Calculated properties

When Hf4Fe (I4/m) is calculated with HISS, the net magnetization is 0.14 μB per atom. We ran HSE06+D3 on ZrS2 (R-3m) and found that its effective mass of electrons is 0.58 m0. We ran r2SCAN meta-GGA on Ca3LaPt8 (P3m1) and found that its density of states within about 0.4 eV of the Fermi energy is 0.541 states/eV per atom. We ran HSE06 hybrid DFT on Cs6K4CuAgSb4 (P2/m) and found that its formation energy is -0.45 eV atom⁻¹. We ran rVV10 on a (11-20)-oriented surface of In3AlP4 (R-3m) (9.5 Å slab) and found that its work function Φ is 4.97 eV. We ran MEAM (force field) on Mn3FeCo10 (Pm) and found that its atomic volume is 11.3 Å³/atom. When the (100) surface of Pb2CdS3 (Imm2) (4.2 Å film) is calculated with rev-vdW-DF2 (remark: doubtful: it includes the strain energy of another functional's geometry), the specific surface energy is 0.36 J/m2. When Cd_Sb in BaCuSbSe3 (P-1) (1/6 substitution) is calculated with r2SCAN+SOC (remark: doubtful: it includes the strain energy of another functional's geometry), the ΔE_sub is -1.06 eV.